Computed values

Rb2NbO3F in I4mm, (100) surface, 10.0 Å film; HSE06; nearest-neighbor distance averaged over all atoms 2.199 Å; separation of the film's two opposite outermost atomic planes 8.483 Å; minimum interatomic distance 1.759 Å